Simulation summary

| Compound | Space group | System | Theory | Remark | Result |
|---|---|---|---|---|---|
| alpha-Al2O3 | R-3c | C on O's site, net spin 2 μB at charge 0 and 1 μB at charge -1 | DD-r2SCAN | such barriers missed their lab check, and real ones can be far lower | classical capture barrier from the configuration-coordinate curves (electron capture at charge 0) 2.34 eV; Marcus capture barrier (electron capture at charge 0) 2.29 eV; Marcus capture barrier (hole capture at charge -1) 1.84 eV |
| AlN | - | Mn_Al center, N↑ − N↓ equivalent to 4 μB at q = 0 and 5 μB at q = -1 | hybrid DFT (HSE06) | such barriers missed their lab check, and real ones can be far lower | classical capture barrier from the configuration-coordinate curves (electron capture at charge 0) 1.73 eV; Marcus capture barrier (electron capture at charge 0) 1.79 eV; Marcus capture barrier (hole capture at charge -1) 0.63 eV |
| α-SnO | #129 | V_O center, N↑ − N↓ equivalent to 0 μB at q = +2 and 1 μB at q = +1 | hybrid DFT (HSE06) | one charge is never the lowest (negative U); the carrier changes its orbital on the way; from an extrapolated curve; such barriers missed their lab check, and real ones can be far lower | classical capture barrier from the configuration-coordinate curves (electron capture at charge +2) 0.05 eV; Marcus capture barrier (electron capture at charge +2) 0.04 eV; Marcus capture barrier (hole capture at charge +1) 0.03 eV |
| alpha-quartz SiO2 | P3221 | B on Si's site next to P on Si's site, net spin 0 μB at charge 0 and 1 μB at charge -1, in a metastable form at charge 0 | DFT (r2SCAN) | one charge is never the lowest (negative U); such barriers missed their lab check, and real ones can be far lower | classical capture barrier from the configuration-coordinate curves (hole capture at charge -1) 1.65 eV |